Crystal & Space group & Case & Theory & Remark & Result & observed \\
\hline
Mn3FeS4 & P-3m1 & - & r2SCAN & - & formation enthalpy -0.9 eV/atom & - \\
MgTiSb2O8 & Cmmm & (100) surface & r2SCAN & - & surface formation energy 0.7 J/m2 & - \\
LiGa2AsTe2 & Cmc21, No. 36 & - & DD-r2SCANH with spin-orbit coupling & - & calculated energy band gap 1.4 eV & - \\
Cu3TiTa3O11 & R-3c, No. 167 & - & r2SCAN+U & - & ρ 7.72 g cm⁻³ & - \\
Li3O2 & P63/mmc, No. 194 & - & HSE06 & - & calculated direct band gap 2.58 eV & - \\
CoMn5S4 & Pm, No. 6 & - & r2SCAN & - & maximum magnetic moment on an individual atom 4.18 Bohr magnetons; magnetic polarization J 0.00 T; energy change from FM to the most stable non-FM ordering -71 meV per magnetic atom & - \\
CaY3O2N2 & P4/mmm, No. 123 & - & r2SCAN & - & modulus of elasticity in shear 113 GPa; Young's modulus (Y) 273 GPa & - \\
Mg3TiO4 & I4/mmm, No. 139 & - & r2SCAN+U & - & modulus of elasticity in shear 119 GPa; Young's modulus (Y) 288 GPa & - \\
Lu4Cu3ZnSn4 & P-43m, No. 215 & - & r2SCAN & - & 300 K resistivity of 8-nm-wide square nanowires calculated with the r²SCAN functional 38.8 micro-ohm cm & - \\
Sr2C12HF & P3m1, No. 156 & - & r2SCAN & - & bulk modulus K 117 GPa & - \\
Ni2In3SnO8 & C2/m, No. 12 & - & r2SCAN & - & ρ 6.70 g cm⁻³; E_hull (compound itself excluded from the hull) 98 meV/atom; cohesive energy E_c 4.58 eV/atom; N(E_F) 0.15 per eV per atom & - \\
DyMnNi4 & F-43m, No. 216 & u: 7.6, j: 1.3, double counting: fixed, bands: r2scan, kelvin: 600 & r2SCAN+DMFT at 600 K with U = 7.6 eV, J = 1.3 eV and a fixed double counting, paramagnetic, with an assumed rate for phonons & with mostly assumed scattering & DMFT resistivity in the paramagnetic state at 600 K 63 micro-ohm cm; DMFT thermopower in the paramagnetic state at 600 K 10 μV K⁻¹ & - \\
ScVN2 & P63/mmc & - & r2SCAN & - & magnetization M 0.0 Bohr magnetons per atom & - \\
Li8Cu8B9C30N9I16 & P2, No. 3 & - & r2SCAN+rVV10 & - & atomic volume 17 Å³ per atom & - \\
PbY3BiSi3O13 & P63, No. 173 & temperature: 300, mass of: Bi, mass: 88.9 & Boltzmann equation in PET-MAD, on a structure that the potential relaxed and DFT didn't, with Bi's mass set to 88.9 & - & coherence fraction κ_C/κ_L at 300 K (MLIP, BTE, one element's mass changed) 55.57 %; Γ_4ph/Γ_total of heat-carrying modes (300 K, MLIP-based BTE, modified mass for one element) 13.5 %; phonon mean free path at 50% cumulative lattice thermal conductivity at 300 K (BTE, machine-learning potential, one element's mass changed) 2.5 nm; phonon BTE thermal conductivity in the a direction at 300 K from an ML potential with a modified mass for one atomic species 0.96 W/mK; b-axis lattice thermal conductivity κ_lat at 300 K with mass substitution on one element (machine-learned interatomic potential, phonon BTE) 0.96 W/mK; κ_lat,c (300 K, BTE, ML potential, mass substitution on one element) 1.77 W/mK & - \\
NdBiTe & P4/nmm & - & r2SCAN+rVV10 & - & ρ 8.52 g cm⁻³; E_hull (compound itself excluded from the hull) -77 meV/atom; N(E_F) 0.15 per eV per atom & - \\
Li4MgZn12Ga12 & I-43m, No. 217 & - & r2SCAN & - & atomic volume 16 Å³ per atom & - \\
Co4Ge3Sb6Te3 & R-3, No. 148 & - & r2SCAN & - & ρ 7.38 g cm⁻³; E_hull (compound itself excluded from the hull) 9 meV/atom; cohesive energy E_c 3.42 eV/atom & - \\
ZnTa2O6 (zinc tantalate) & R3, No. 146 & - & r2SCANh & - & magnetization M 0.0 Bohr magnetons per atom & - \\
Sn3Ge4Si & R3m, No. 160 & - & r2SCAN+rVV10 & - & bulk modulus K 62 GPa & - \\
rock-salt lanthanum phosphide & - & - & r2SCAN+rVV10 & - & bulk modulus K 78 GPa & bulk modulus = 67 GPa \\
BiGeTe3 & R-3, No. 148 & - & HSE06 & - & calculated direct band gap 1.21 eV; ρ 6.05 g cm⁻³; E_hull (compound itself excluded from the hull) -31 meV/atom & - \\
Pt4SeS3 (111) surface & P2, No. 3 & - & r2SCAN & may be polar & surface formation energy 1.1 J/m2 & - \\
ScGe (scandium monogermanide) & Pnma, No. 62 & - & r2SCAN & - & ρ 5.13 g cm⁻³; E_hull (compound itself excluded from the hull) 13 meV/atom; cohesive energy E_c 4.84 eV/atom; N(E_F) 0.42 per eV per atom & - \\
ZrNb2Ge6 & C222 & - & linear response in r2SCAN & - & EPC constant λ 0.25 & - \\
Li2Be2SiS5 & C2, No. 5 & temperature: 300 & Boltzmann equation in PET-MAD, on a structure that the potential relaxed and DFT didn't & - & relative weight of the Wigner coherence term in κ_lat at 300 K (BTE with an ML interatomic potential) 0.92 %; Γ_4ph/Γ_total of heat-carrying modes (300 K, BTE, ML potential) 8.2 %; cutoff MFP giving half of the total lattice thermal conductivity at 300 K by the BTE with a machine-learned force field 99.6 nm; κ_L along a at 300 K (MLIP, BTE) 17.22 W/mK; phononic thermal conductivity κ_ph parallel to the crystallographic b axis at 300 K from the BTE with a machine learning potential (MLP) 14.30 W/mK; lattice thermal conductivity along the c axis at 300 K (BTE, MLIP) 14.75 W/mK & - \\
Be3PoTe2 & Imm2, No. 44 & - & r2SCAN+rVV10 & - & magnetization M 0.0 Bohr magnetons per atom & - \\
WRuOs6 & P-6m2, No. 187 & - & time-dependent r2SCAN & - & main EELS peak energy (TDDFT) 30.5 eV & - \\
TeS4O14 & P21/c & - & HSE06 & - & calculated energy band gap 5.2 eV & - \\
Ba2MgTeO6 & Fm-3m, No. 225 & - & HSE06 & - & HSE06 BTE lattice thermal conductivity κ_L in the best-conducting direction at 300 K 6.67 W/mK & - \\
ScW2C3 & P63/mcm, No. 193 & - & r2SCAN & - & magnetization M 0.0 Bohr magnetons per atom & - \\
CrVN2 & P-3m1, No. 164 & - & revTPSS & - & atomic volume 8 Å³ per atom & - \\